DFT results

crystal  case  theory  remark  result
H_i in a-Ga-Zn-O (Ga:Zn = 5:1)  174-atom model no. 2  HSE06 + transition-state theory with r2SCAN prefactors  a learned potential made the glass; the activation energy is too high, to judge by measurements  log10 D_eff [cm²/s] (T = 100 °C, EF = CBM, trapping at q = -1) -15.7; log10 D_eff [cm²/s] (T = 200 °C, EF = CBM, trapping at q = -1) -12.8; log10 D_eff [cm²/s] (T = 300 °C, EF = CBM, trapping at q = -1) -10.9; log10 D_eff [cm²/s] (T = 400 °C, EF = CBM, trapping at q = -1) -9.6
interstitial hydrogen in low-density amorphous InGaZnO4 (4.75 g/cm³)  168-atom model no. 2  HISS + transition-state theory with r2SCAN prefactors  a learned potential made the glass; the activation energy is too high, to judge by measurements  log₁₀(D / cm² s⁻¹) in charge state +1 at 100 °C -24.3; log₁₀(D / cm² s⁻¹) in charge state +1 at 200 °C -19.4; log₁₀(D / cm² s⁻¹) in charge state +1 at 300 °C -16.3; log₁₀(D / cm² s⁻¹) in charge state +1 at 400 °C -14.1
missing oxygen atom in amorphous In-Ga-Zn oxide with In, Ga and Zn in the atomic ratio 1:3:2  168-atom model no. 8  r2SCAN + transition-state theory  a learned potential made the glass; not checked against measurements  log₁₀(D / cm² s⁻¹) in charge state +2 at 100 °C -22.2; log₁₀(D / cm² s⁻¹) in charge state +2 at 200 °C -17.9; log₁₀(D / cm² s⁻¹) in charge state +2 at 300 °C -15.1; log₁₀(D / cm² s⁻¹) in charge state +2 at 400 °C -13.1
V_O in a-In-Ga-O (In:Ga = 1:1)  sample-averaged value  HSE06 + transition-state theory with r2SCAN prefactors  a learned potential made the glass; not checked against measurements  log10 D_eff [cm²/s] (T = 100 °C, EF = CBM, trapping at q = 0) -20.4; log10 D_eff [cm²/s] (T = 200 °C, EF = CBM, trapping at q = 0) -16.4; log10 D_eff [cm²/s] (T = 300 °C, EF = CBM, trapping at q = 0) -13.8; log10 D_eff [cm²/s] (T = 400 °C, EF = CBM, trapping at q = 0) -12.0
H at an interstitial site in amorphous In-Ga-Zn oxide (In:Ga:Zn = 1:4:1 at. ratio)  174-atom model no. 5  HSE06 + transition-state theory with r2SCAN prefactors  a learned potential made the glass; the activation energy is too high, to judge by measurements  log₁₀(D / cm² s⁻¹) in charge state +1 at 100 °C -21.7; log₁₀(D / cm² s⁻¹) in charge state +1 at 200 °C -17.2; log₁₀(D / cm² s⁻¹) in charge state +1 at 300 °C -14.3; log₁₀(D / cm² s⁻¹) in charge state +1 at 400 °C -12.3
missing oxygen atom in amorphous In-Ga-Zn oxide with In, Ga and Zn in the atomic ratio 1:1:4  156-atom model no. 6  HSE06 (relaxed in HSE06) + transition-state theory with r2SCAN prefactors  a learned potential made the glass; not checked against measurements; corrected for the glass's own relaxation  log₁₀(D / cm² s⁻¹) in charge state +2 at 100 °C -25.1; log₁₀(D / cm² s⁻¹) in charge state +2 at 200 °C -20.1; log₁₀(D / cm² s⁻¹) in charge state +2 at 300 °C -16.8; log₁₀(D / cm² s⁻¹) in charge state +2 at 400 °C -14.6
interstitial H in amorphous Ga-Zn oxide (Ga:Zn = 1:5)  150-atom sample no. 5  DD-PBE0 + transition-state theory with r2SCAN prefactors  a learned potential made the glass; the activation energy is too high, to judge by measurements  log10 D_eff [cm²/s] (T = 100 °C, EF = CBM, trapping at q = -1) -18.8; log10 D_eff [cm²/s] (T = 200 °C, EF = CBM, trapping at q = -1) -14.9; log10 D_eff [cm²/s] (T = 300 °C, EF = CBM, trapping at q = -1) -12.3; log10 D_eff [cm²/s] (T = 400 °C, EF = CBM, trapping at q = -1) -10.5
an O vacancy in amorphous Ga2O3  180-atom sample no. 4  r2SCAN + transition-state theory  a learned potential made the glass; not checked against measurements; corrected for the glass's own relaxation; a lower path may be missing  log₁₀(D / cm² s⁻¹) in charge state +2 at 100 °C -22.7; log₁₀(D / cm² s⁻¹) in charge state +2 at 200 °C -18.3; log₁₀(D / cm² s⁻¹) in charge state +2 at 300 °C -15.5; log₁₀(D / cm² s⁻¹) in charge state +2 at 400 °C -13.5
interstitial H in amorphous Ga-Zn oxide (Ga:Zn = 1:2)  156-atom sample no. 6  HSE06 + transition-state theory with r2SCAN prefactors  a learned potential made the glass; the activation energy is too high, to judge by measurements; a lower path may be missing  log10 D_eff [cm²/s] (T = 100 °C, EF = CBM, trapping at q = -1) -17.1; log10 D_eff [cm²/s] (T = 200 °C, EF = CBM, trapping at q = -1) -13.6; log10 D_eff [cm²/s] (T = 300 °C, EF = CBM, trapping at q = -1) -11.3; log10 D_eff [cm²/s] (T = 400 °C, EF = CBM, trapping at q = -1) -9.7
missing oxygen atom in amorphous In-Ga-Zn oxide with In, Ga and Zn in the atomic ratio 1:1:2  162-atom model no. 3  HISS + transition-state theory with r2SCAN prefactors  a learned potential made the glass; not checked against measurements  log₁₀(D / cm² s⁻¹) in charge state +2 at 100 °C -24.6; log₁₀(D / cm² s⁻¹) in charge state +2 at 200 °C -19.2; log₁₀(D / cm² s⁻¹) in charge state +2 at 300 °C -15.7; log₁₀(D / cm² s⁻¹) in charge state +2 at 400 °C -13.3
missing oxygen atom in amorphous In-Ga-Zn oxide with In, Ga and Zn in the atomic ratio 2:1:2  161-atom model no. 3  HSE06 (relaxed in HSE06) + transition-state theory with r2SCAN prefactors  a learned potential made the glass; not checked against measurements  log₁₀(D / cm² s⁻¹) in charge state +2 at 100 °C -19.7; log₁₀(D / cm² s⁻¹) in charge state +2 at 200 °C -15.9; log₁₀(D / cm² s⁻¹) in charge state +2 at 300 °C -13.4; log₁₀(D / cm² s⁻¹) in charge state +2 at 400 °C -11.8
interstitial H in amorphous In-Ga-Zn oxide (In:Ga:Zn = 4:1:1)  174-atom sample no. 5  HISS + transition-state theory with r2SCAN prefactors  a learned potential made the glass; the activation energy is too high, to judge by measurements  log₁₀(D / cm² s⁻¹) in charge state +1 at 100 °C -20.7; log₁₀(D / cm² s⁻¹) in charge state +1 at 200 °C -17.0; log₁₀(D / cm² s⁻¹) in charge state +1 at 300 °C -14.5; log₁₀(D / cm² s⁻¹) in charge state +1 at 400 °C -12.7
V_O in a-Ga-Zn-O (Ga:Zn = 2:1)  168-atom model no. 8  DD-PBE0 + transition-state theory with r2SCAN prefactors  a learned potential made the glass; not checked against measurements; corrected for the glass's own relaxation  log₁₀(D / cm² s⁻¹) in charge state +2 at 100 °C -21.9; log₁₀(D / cm² s⁻¹) in charge state +2 at 200 °C -17.7; log₁₀(D / cm² s⁻¹) in charge state +2 at 300 °C -15.0; log₁₀(D / cm² s⁻¹) in charge state +2 at 400 °C -13.2
missing oxygen atom in amorphous In-Ga-Zn oxide with In, Ga and Zn in the atomic ratio 3:2:1  174-atom model no. 5  HISS + transition-state theory with r2SCAN prefactors  a learned potential made the glass; not checked against measurements  log10 D_eff [cm²/s] (T = 100 °C, EF = CBM, trapping at q = 0) -25.8; log10 D_eff [cm²/s] (T = 200 °C, EF = CBM, trapping at q = 0) -20.5; log10 D_eff [cm²/s] (T = 300 °C, EF = CBM, trapping at q = 0) -17.0; log10 D_eff [cm²/s] (T = 400 °C, EF = CBM, trapping at q = 0) -14.6
missing oxygen atom in amorphous In-Ga-Zn oxide with In, Ga and Zn in the atomic ratio 5:1:3  168-atom model no. 5  r2SCAN + transition-state theory  a learned potential made the glass; not checked against measurements  log10 D_eff [cm²/s] (T = 100 °C, EF = CBM, trapping at q = 0) -20.2; log10 D_eff [cm²/s] (T = 200 °C, EF = CBM, trapping at q = 0) -16.2; log10 D_eff [cm²/s] (T = 300 °C, EF = CBM, trapping at q = 0) -13.6; log10 D_eff [cm²/s] (T = 400 °C, EF = CBM, trapping at q = 0) -11.8
missing oxygen atom in amorphous In-Ga-Zn oxide with In, Ga and Zn in the atomic ratio 1:2:1  171-atom model no. 7  HSE06 (relaxed in HSE06) + transition-state theory with r2SCAN prefactors  a learned potential made the glass; not checked against measurements  log10 D_eff [cm²/s] (T = 100 °C, EF = CBM, trapping at q = 0) -25.8; log10 D_eff [cm²/s] (T = 200 °C, EF = CBM, trapping at q = 0) -20.7; log10 D_eff [cm²/s] (T = 300 °C, EF = CBM, trapping at q = 0) -17.4; log10 D_eff [cm²/s] (T = 400 °C, EF = CBM, trapping at q = 0) -15.1
interstitial H in amorphous In-Ga-Zn oxide (In:Ga:Zn = 2:3:1)  174-atom sample no. 5  HSE06 + transition-state theory with r2SCAN prefactors  a learned potential made the glass; the activation energy is too high, to judge by measurements  log₁₀(D / cm² s⁻¹) in charge state +1 at 100 °C -22.3; log₁₀(D / cm² s⁻¹) in charge state +1 at 200 °C -17.8; log₁₀(D / cm² s⁻¹) in charge state +1 at 300 °C -14.9; log₁₀(D / cm² s⁻¹) in charge state +1 at 400 °C -12.9
an O vacancy in amorphous In-Ga-Zn oxide (In:Ga:Zn = 3:1:2)  168-atom sample no. 5  r2SCAN + transition-state theory  a learned potential made the glass; not checked against measurements  log₁₀(D / cm² s⁻¹) in charge state +2 at 100 °C -15.3; log₁₀(D / cm² s⁻¹) in charge state +2 at 200 °C -12.3; log₁₀(D / cm² s⁻¹) in charge state +2 at 300 °C -10.5; log₁₀(D / cm² s⁻¹) in charge state +2 at 400 °C -9.2
interstitial H in amorphous In-Ga-Zn oxide (In:Ga:Zn = 5:1:6)  162-atom sample no. 1  r2SCAN + transition-state theory  a learned potential made the glass; the activation energy is too high, to judge by measurements  log₁₀(D / cm² s⁻¹) in charge state +1 at 100 °C -15.8; log₁₀(D / cm² s⁻¹) in charge state +1 at 200 °C -12.8; log₁₀(D / cm² s⁻¹) in charge state +1 at 300 °C -10.8; log₁₀(D / cm² s⁻¹) in charge state +1 at 400 °C -9.4
H_i in a-Ga-Zn-O (Ga:Zn = 1:1)  sample-averaged value  HISS + transition-state theory with r2SCAN prefactors  a learned potential made the glass; the activation energy is too high, to judge by measurements  log₁₀(D / cm² s⁻¹) in charge state +1 at 100 °C -19.2; log₁₀(D / cm² s⁻¹) in charge state +1 at 200 °C -15.4; log₁₀(D / cm² s⁻¹) in charge state +1 at 300 °C -12.9; log₁₀(D / cm² s⁻¹) in charge state +1 at 400 °C -11.1
interstitial H in amorphous In-Ga-Zn oxide (In:Ga:Zn = 1:3:6)  154-atom sample no. 4  HSE06 (relaxed in HSE06) + transition-state theory with r2SCAN prefactors  a learned potential made the glass; the activation energy is too high, to judge by measurements  log10 D_eff [cm²/s] (T = 100 °C, EF = CBM, trapping at q = -1) -19.6; log10 D_eff [cm²/s] (T = 200 °C, EF = CBM, trapping at q = -1) -15.5; log10 D_eff [cm²/s] (T = 300 °C, EF = CBM, trapping at q = -1) -12.8; log10 D_eff [cm²/s] (T = 400 °C, EF = CBM, trapping at q = -1) -10.9
H_i in a-In-Ga-O (In:Ga = 3:1)  180-atom model no. 8  HISS + transition-state theory with r2SCAN prefactors  a learned potential made the glass; the activation energy is too high, to judge by measurements  log₁₀(D / cm² s⁻¹) in charge state +1 at 100 °C -22.9; log₁₀(D / cm² s⁻¹) in charge state +1 at 200 °C -18.4; log₁₀(D / cm² s⁻¹) in charge state +1 at 300 °C -15.4; log₁₀(D / cm² s⁻¹) in charge state +1 at 400 °C -13.3
H at an interstitial site in amorphous In-Ga-Zn oxide (In:Ga:Zn = 2:1:3 at. ratio)  162-atom model no. 3  r2SCAN + transition-state theory  a learned potential made the glass; the activation energy is too high, to judge by measurements  log₁₀(D / cm² s⁻¹) in charge state +1 at 100 °C -15.9; log₁₀(D / cm² s⁻¹) in charge state +1 at 200 °C -12.8; log₁₀(D / cm² s⁻¹) in charge state +1 at 300 °C -10.7; log₁₀(D / cm² s⁻¹) in charge state +1 at 400 °C -9.3